First-principles data

We ran r²SCAN on GdY$_{3}$Au$_{4}$ (Im$\bar{3}$m) and found that its calculated energy band gap is 0.0 eV.
We ran r²SCAN on RbTiCl3 (P63/mmc) and found that its calculated energy band gap is 0.8 eV.
When CsSbAsF7 (P21) is calculated with HSE, the calculated energy band gap is 5.8 eV.
When K2NaGaH6 (Fm-3m) is calculated with HSE, the calculated energy band gap is 2.0 eV.
When L21 Ru$_{2}$TiGe is calculated with r²SCAN, the calculated energy band gap is 0.1 eV.
In experiments on Cs2Cd3Te4 (Ibam), the band gap is 2.45 eV (direct). When Cs$_{2}$Cd$_{3}$Te$_{4}$ (Ibam) is calculated with HSE, the calculated energy band gap is 2.5 eV.
We ran r²SCAN on TlLaOSe (P$\bar{3}$m1) and found that its calculated energy band gap is 0.8 eV.
We ran r2SCAN+U on MnGeF$_{8}$ (Imm2) and found that its calculated energy band gap is 2.3 eV.
When Ag$_{3}$Au$_{2}$In$_{5}$Se$_{10}$ (P1) is calculated with HSE, the calculated energy band gap is 1.5 eV.
We ran r2SCAN+rVV10 on PdGeS (Cc) and found that its calculated energy band gap is 0.4 eV.
When RuPSe (P2$_{1}$/c) is calculated with HSE, the calculated energy band gap is 0.8 eV.
We ran r2SCAN+rVV10 on Na$_{2}$PtBr$_{6}$ (Fm$\bar{3}$m) and found that its calculated energy band gap is 1.1 eV.